[HSE06] an O vacancy with added N near the interface of amorphous HfO2 on amorphous In3GaZn2O8, 6.4 Å into the amorphous In3GaZn2O8 from interface 1 (remark: one site in one model; a lower structure may be missing; not checked against measurements): binding energy (positive if bound) relative to a free N atom (Fermi level at the CBM of amorphous In3GaZn2O8) = 2.82 eV
[LDA on r²SCAN+rVV10 geometries] Pca2_1 ZrO2 (111) slab in vacuum (3 cation layers), polar axis c, with 4 H2O taken up on each face and 1 × (H⁺ taken off on the positive face and H⁺ added on the negative face) per 46 Å² cell (remark: not checked against measurements; some molecules are loosely bound and turn easily; sensitive to the arrangement of H): vacuum level at the polarization's positive face minus that at its negative face = 0.56 eV
[RPBE//rev-vdW-DF2] elementary step CH3OH* → CH2OH* + H* over Mo(110) in the presence of 1.7 adsorbed PhEt molecules per nm², 1.75 nm² cell, PhEt: ethylbenzene (remark: not checked against measurements; the search may have missed a lower arrangement of the layer): reaction energy (each species adsorbed separately) = -0.34 eV
[RPBE] CuAl2 (space group I4/mcm), N_i center (remark: not checked against measurements): formation energy relative to that of N's most stable site (extreme Cu-rich limit, where a native defect costs no energy) = 0.00 eV, formation energy relative to that of N's most stable site (extreme Al-rich limit, where a native defect costs no energy) = 0.00 eV, formation energy relative to that of N's most stable site (chemical potentials midway between their two extremes) = 0.00 eV
[PBE0-D3(BJ)//ωB97X-D3(BJ)] gas-phase dissociative ionization e⁻ + SnMe3(CH2tBu) → SnMe2(CH2tBu)⁺ + CH3 + 2 e⁻ (remark: not checked against measurements): thermochemical threshold energy at 0 K = 8.88 eV
[ωB97X-D3(BJ)] saddle point for the gas-phase VOCl3 + HCl → V(OH)Cl4 addition, singlet path: H-Cl distance (breaking bond) = 1.70 Å, H-Cl Mayer bond order (breaking bond) = 0.34, V-Cl distance (forming bond) = 2.57 Å, V-Cl Mayer bond order (forming bond) = 0.67, H-O distance (forming bond) = 1.11 Å, H-O Mayer bond order (forming bond) = 0.57
[RPBE on r²SCAN geometries] Nb (space group Im-3m), indium on a niobium site at a coherent twin boundary (CTB) on (112), after sliding sideways from the ideal structure (remark: not checked against measurements; the reference site may not be converged): segregation energy (on the site nearest the fault plane, negative if bound) = -0.050 eV
[HSE06 ΔSCF on r²SCAN+rVV10 geometries] hydroxylated m-HfO2(-111) with terminal and bridging OH coverages of 2.3 and 2.3 nm⁻², F atom (bonded to Hf of the surface) of reacted ClF3 (split into ClF2 (on Hf) and F (on Hf)), coverage 0.76 per nm² (remark: its lab check passed, but had no case like this; other products may be lower): core-level F 1s binding energy (from the vacuum level of the adsorbate-free surface, calibrated to one measured line) = 688.77 eV
[HSE06] Si, Cd_i center, net spin 1 μB at charge +1 and 0 μB at charge 0, in a metastable form at charge +1 (remark: one charge is never the lowest (negative U); such energies were too low in their lab check): vertical emission energy if radiative (electron capture at charge +1) = 0.55 eV, vertical photoionization energy (hole release from charge +1) = 0.59 eV
[HSE06 + transition-state theory with r²SCAN prefactors] V_O defect in amorphous In-Ga-Zn oxide, In/Ga/Zn = 1/3/6, 154-atom sample no. 3 (remark: a learned potential made the glass; not checked against measurements): log10 of the defect's diffusivity in cm²/s (charge +2, at 100 °C) = -21.6, log10 of the defect's diffusivity in cm²/s (charge +2, at 200 °C) = -17.2, log10 of the defect's diffusivity in cm²/s (charge +2, at 300 °C) = -14.4, log10 of the defect's diffusivity in cm²/s (charge +2, at 400 °C) = -12.4
[HSE06] near-interface oxygen vacancy in a-HfO2/a-InGa3Zn2O8, 5.0 Å into the amorphous InGa3Zn2O8 from interface 1, at a site bonded to 2 Ga + 1 Zn (remark: one site in one model; includes a wider rearrangement of the stack; a lower structure may be missing; this method missed its lab check): effective correlation energy U (charge +1) = -2.07 eV
[optB88-vdW//rev-vdW-DF2] surface decomposition of CHNH* to CNH* + H* on the Al termination of RuAl(100) (remark: not checked against measurements): reaction energy (each species adsorbed separately) = 0.68 eV
[RPBE + a Boltzmann size-effect model] fluorite-type AuIn2, averaged over orientations, single crystal with fully diffuse surfaces (remark: not checked against measurements; its bulk resistivity comes from a calculation that missed its lab check): square-wire resistivity at 295 K (5 nm wide) = 33.8 μΩ cm, square-wire resistivity at 295 K (10 nm wide) = 21.6 μΩ cm, square-wire resistivity at 295 K (20 nm wide) = 15.4 μΩ cm, square-wire resistivity at 295 K (50 nm wide) = 11.9 μΩ cm
[r2SCAN] Rh (space group Fm-3m), in biaxial tension in (111), equal strains in the plane, free along its normal (remark: not checked against measurements; run without spin, though a magnetic state lies lower at the highest stress; approximate; only a few wavevectors were tested): true stress at the first instability (by a soft phonon) = 29.6 GPa, engineering biaxial strain at the first instability = 8.4 %
[ωB97X-D3(BJ)] gaseous GeMe2F⁻, singlet, anion of: fluorodimethylgermanium: Ge-C distance (center to ligand) = 2.032 Å, Ge-F distance = 1.864 Å, C-Ge-C angle = 94 degrees, C-Ge-F angle = 95 degrees
[rev-vdW-DF2] IrF5 adsorbed on Ir(111): shortest bond from adsorbate Ir to surface Ir = 2.60 Å, shortest bond from adsorbate F to surface Ir = 2.18 Å, longest Ir-F bond length within the adsorbate = 2.02 Å
[r²SCAN-D4//ωB97X-D3(BJ)] gaseous ReOCl2, name: dichlorooxorhenium (remark: not checked against measurements; a ground state's spin is unsure): adiabatic ionization energy = 8.84 eV
[transition-state theory on rev-vdW-DF2//r²SCAN+rVV10] bare W(110) surface, reaction [C5H4N]* + Hf(NMe2)4 → NMe2* + [C5H4N]Hf(NMe2)3* (Hf(NMe2)4 = tetrakis(dimethylamido)hafnium) at a full inhibitor layer of pyridine (bound by pyridine → C5H4N* + ½ H2; 4.7 per nm²), 1.48 nm² cell, gas at 10 Pa (remark: not checked against measurements; from a constrained structure, not a true saddle; the final products' energy is unknown; with estimated vibrations): log10 of the net rate per site in s⁻¹, ignoring competing reactions (150 °C) = -54.3, log10 of the net rate per site in s⁻¹, ignoring competing reactions (250 °C) = -45.3, log10 of the net rate per site in s⁻¹, ignoring competing reactions (350 °C) = -39.1
[ωB97M-V//r²SCAN+rVV10] Ge(100)-(2×1):OH,H with one OH and one H per dimer and the OH groups aligned along one side of the row, reaction O-H* + BCl3 → O-BCl2* + HCl (first ligand exchange), 1.28 nm² cell (remark: not checked against measurements): adsorption energy before reaction (negative if bound) = -1.57 eV, reaction energy (from the separated reactants to the separated products) = -0.89 eV, reaction energy (from the separated reactants to the adsorbed products, before desorption) = -1.16 eV, desorption energy of the gaseous product = 0.27 eV
[a collision-limit estimate on PBE0-D3(BJ)] gas-phase reaction SeCl(SH) → SeCl + SH (remark: not checked against measurements): log10 of an upper bound on the high-pressure rate constant in s⁻¹ (200 °C) = -10.1, log10 of an upper bound on the high-pressure rate constant in s⁻¹ (300 °C) = -5.4, log10 of an upper bound on the high-pressure rate constant in s⁻¹ (400 °C) = -2.2
[RPBE//r²SCAN+rVV10] bare TiN(100), reaction tBuCOOH → O2CtBu* + H* (by O-H scission, with the H going to the surface's N; tBuCOOH = pivalic acid), 1.16 nm² cell (remark: not checked against measurements): reaction energy (from the separated reactants to the adsorbed products) = -0.57 eV
[ωB97M(2)//PBE0-D3(BJ)] the gas-phase reaction Al(CH3CH(CH2)CH3)2Cl → AlH(CH3CH(CH2)CH3)Cl + CH3C(CH2)CH3 (remark: the same calculation in ωB97M-V missed its lab check): reaction enthalpy at 298 K = 110.5 kJ/mol
[r2SCAN] a Si dangling bond (backed by two Si and one O) near the interface of HfO2/SiO2 on Si(001), 0.5 Å into the Si from interface 4, the lower (001) face of Si against SiO2, total charge +1, reaction: Si-H → bare Si + H in a nearby bond (remark: one path at one site in one model; only H's modes are counted; the same calculation in HSE06 missed its lab check): zero-point correction to the forward barrier (with hydrogen) = -0.065 eV, zero-point correction to the forward barrier (with deuterium) = -0.046 eV, zero-point correction to the reverse barrier (with hydrogen) = -0.047 eV, zero-point correction to the reverse barrier (with deuterium) = -0.034 eV, zero-point correction to the reaction energy (with hydrogen) = -0.018 eV, zero-point correction to the reaction energy (with deuterium) = -0.013 eV
[rev-vdW-DF2] an adatom of Ti on free-standing monolayer 2H-WSe2 (remark: such values missed their lab check): transition level above valence band (+2/+1) = -0.33 eV, transition level below conduction band (+2/+1) = 1.92 eV, transition level relative to the vacuum level (+2/+1) = -5.64 eV